Calculated properties

* ordered In$_{0.5}$Ga$_{0.25}$Al$_{0.25}$S [I$\bar{4}$, no. 82]: GGA-PBEsol V/N 23.5 Å³ per atom
* K$_{2}$HgTiSe$_{4}$ [I$\bar{4}$2m, no. 121]: MACE-MPA-0+D3(BJ) (machine-learned potential) V/N 26.8 Å³ per atom
* Mg$_{3}$Y$_{3}$RhAgAu [P$\bar{6}$, no. 174]: vdW-DF3-opt2 V/N 22.0 Å³ per atom
* Cr$_{2}$TaMoC$_{4}$ [Pmm2, no. 25], Pmm2 order with 22% unlike pairs: r²SCAN V/N 9.7 Å³ per atom
* zinc metastannate [I4/mcm, no. 140]: GAM V/N 12.4 Å³ per atom
* La$_{2}$NiCu [Fm$\bar{3}$m, no. 225]: SevenNet-0 (machine-learned potential) V/N 22.9 Å³ per atom
* TaPt$_{2}$Ni [Pmmn, no. 59]: r²SCAN V/N 14.5 Å³ per atom
* La2YO2 [I4/mmm]: r²SCAN V/N 29.5 Å³ per atom
* AgCuCdSiTe$_{4}$ [I$\bar{4}$, no. 82], +0.8% biaxial strain in the (001) plane: r²SCAN V/N 29.8 Å³ per atom
* Ta$_{3}$WC$_{4}$ [Pm$\bar{3}$m, no. 221]: optB88-vdW V/N 11.1 Å³ per atom
* Zr3Ru [Pm-3n]: GGA-PBEsol V/N 19.2 Å³ per atom
* TaRu$_{2}$Co [Pmm2, no. 25]: r2SCAN+rVV10 V/N 13.5 Å³ per atom